r²SCAN run on quartz (SiO2) (P3_221), Ga at the Si position adjacent to As at the Si position, net charge 0 e (remark: such values missed their lab check) finished: initial-state O 1s core-level binding energy shift relative to the pristine crystal for an atom 3.0 Å from the defect center = 1.50 eV, initial-state Si 2p core-level binding-energy shift relative to the perfect crystal (single atom 3.5 Å from the defect center, lower value of the 2 inequivalent sites at that distance) = -0.56 eV, initial-state ΔEB(Si 2p) w.r.t. perfect crystal (one atom at r = 3.5 Å from defect center, higher-valued of 2 site types at this r) = 0.51 eV, initial-state Si 2p core-level binding energy shift relative to the pristine crystal for an atom 3.8 Å from the defect center = -0.53 eV, initial-state Si 2p core-level binding energy shift relative to the pristine crystal for an atom 3.9 Å from the defect center = 0.52 eV, initial-state Si 2p core-level binding energy shift relative to the pristine crystal for an atom 4.2 Å from the defect center = 0.47 eV
HSE run on wurtzite ZnO, Bi at the Zn position, lowest formation energy configuration for each q (remark: not checked against measurements) finished: Ω_rel for q = +3 with EF at the valence-band maximum = 23.2 Å^3, defect relaxation volume in charge state +3 at EF = E_CBM = 31.0 Å^3, biaxial strain coefficient of the formation energy ((001) plane, tensile strain positive) in charge state +3, Fermi energy at the valence-band maximum = -315 meV/%, dE_f/dε (uniaxial stress ∥ [100], tensile ε > 0, q = +3, EF = E_VBM) = -89 meV/%
B2GP-PLYP-D3(BJ)//ωB97X-D3(BJ) run on ionizing electron–molecule collision e + Bi(NH2) → NH2 + Bi⁺ + 2e in the gas phase (remark: not checked against measurements; an atom's spin-orbit lowering may be too small) finished: thermodynamic threshold energy at 0 K = 9.25 eV
GGA-PBEsol run on Mo (Im-3m), Cl on an interstitial site at the 1/2⟨111⟩ dislocation of screw character, b = 1/2⟨111⟩, line direction ⟨111⟩, defect spacing of 8.1 Å along the line finished: distance between Cl and its closest neighboring atom in the bulk = 2.15 Å, Löwdin partial charge of Cl in bulk material = 0.50 e
HISS + transition-state theory with r2SCAN prefactors run on H interstitial in amorphous Ga-Zn-O (Ga:Zn = 1:1), structure 7, 162 atoms per cell (remark: a learned potential made the glass; the activation energy is too high, to judge by measurements) finished: log10 D_eff [cm²/s] (T = 100 °C, EF = CBM, trapping at q = -1) = -24.7, log10 D_eff [cm²/s] (T = 200 °C, EF = CBM, trapping at q = -1) = -19.6, log10 D_eff [cm²/s] (T = 300 °C, EF = CBM, trapping at q = -1) = -16.3, log10 D_eff [cm²/s] (T = 400 °C, EF = CBM, trapping at q = -1) = -13.9
r²SCAN run on C_Si substitutional defect at the coincidence-site interface of tetragonal-phase MoSi2(110) and Ti-terminated TiN(111), substitutional at the Si site under greatest compression, 0.71 nm² per solute, 4:9 supercell matching, rotation 0.1°, in-plane strain in TiN of 0.9% and 0.6% (remark: not checked against measurements; an idealized interface, with no sites tried inside the TiN) finished: E_seg vs. substitutional solute in bulk MoSi2 (E_seg < 0: segregation favored) = -1.57 eV
HISS run on N on O's site with added H near the interface of amorphous SiO2 on amorphous InGaZnO4 (model 2), 1.8 Å into the amorphous SiO2 from interface 1 (remark: one site in one model; a metastable level in HSE06; the passivant doesn't stay bonded at the defect; the same calculation in HSE06 missed its lab check) finished: thermodynamic transition level ε(+2/+1) relative to the valence band maximum of amorphous InGaZnO4 = 1.42 eV, thermodynamic transition level ε(+1/0) relative to the valence band maximum of amorphous InGaZnO4 = 1.07 eV
r²SCAN run on zinc-blende Si0.5Ge0.5, H at an interstitial site, chemically ordered alloy, defect charge +1, point group C_3v finished: defect bond length d_H-Si from a single-k-point calculation in the 64-site supercell = 1.557 Å, net spin magnetic moment = 0 μ_B
PW6B95-D3(BJ)//ωB97X-D3(BJ) run on gas-phase insertion pathway from HfCl4 + SiF2 to Hf(SiClF2)Cl3 (remark: the same calculation in ωB97M-V missed its lab check on transition metals' reaction enthalpies; the bond is only partly broken in the product) finished: enthalpy change from reactants to products at 298 K = -27.5 kJ/mol
LAK ΔSCF on r2SCAN geometries run on amorphous In-Ga-Zn oxide (In:Ga:Zn = 1:2:1), metal with a share of the trapped electrons at interstitial H (charge -1; with two electrons trapped on metals) (remark: not checked against measurements; a learned potential made the glass; without the cell's charged background, about 0.2 eV higher per unit of positive charge; some sites may ionize in a larger cell; most sites include a lasting rearrangement of the glass; most sites are probably less stable than at charge +1) finished: mean In 3d core-level binding-energy shift over the 5 sites bonded to 3 O (relative to the In mean in the defect-free film) = -0.27 eV, mean In 3d core-level binding-energy shift over the 7 sites bonded to 4 O (relative to the In mean in the defect-free film) = -0.50 eV
optB88-vdW//rev-vdW-DF2 run on the reaction Ir(Cp)* → Ir(cyclo[CCHCHCHCH])* + H* on Ir(211) (remark: this method puts whole depositions too far uphill) finished: ΔEr (each adsorbed species calculated separately) = -0.08 eV
DD-PBE0 on HSE06 geometries run on diamond cubic Si (Fd-3m), Re at an interstitial site, charge -1, spin 1, about Td symmetry, nucleus: Si with 4 Si at 2.31 to 2.35 Å, 4.76 Å from the atom with the most spin, mean of 4 alike (remark: sensitive to the k-mesh; the isotropic part lacks core polarization) finished: A_iso(²⁹Si) = 5.65 MHz, silicon-29 dipolar hyperfine coupling constant (A∥ − A_iso)/2 = 0.27 MHz